Simulation summary

At the HSE06 hybrid DFT level, the complex formed by a substitutional Ca impurity at the Ga site and a substitutional Zn impurity at the Ga site in β-gallium oxide (charge -1, spin 1/2, on the Ga site with 4 O at a mean 1.84 Å and the Ga site with 6 O at a mean 2.00 Å, about C1 symmetry, nucleus: O with 1 Ga at 1.86 Å, 1 Zn at 1.97 Å and 1 Ca at 2.24 Å, with the most spin) shows a Fermi contact hyperfine coupling a_iso of ¹⁷O of -58.9 MHz, an axial component of the ¹⁷O hyperfine tensor, (A∥ − A_iso)/2 of -123 MHz, a quadrupolar coupling constant χ of oxygen-17 of -12.8 MHz, a η of 0.43, a local spin population from Voronoi analysis of 0.805 electrons and a PAW-sphere s spin population of the atom of 0.013 electrons. According to r2SCAN on HSE06 geometries, a substitutional Ni impurity at the Sn site in tetragonal rutile tin dioxide (charge -1, spin 3/2, about D2h symmetry, nucleus: O with 1 Ni at 2.01 Å and 2 Sn at 2.05 Å, 2.01 Å from the atom with the most spin, mean of 2 alike) (remark: the ground state is unsure; in a test radical the isotropic part was over 25% off the all-electron value) has a Fermi contact hyperfine coupling a_iso of ¹⁷O of -27.6 MHz and an axial component of the ¹⁷O hyperfine tensor, (A∥ − A_iso)/2 of -3.46 MHz.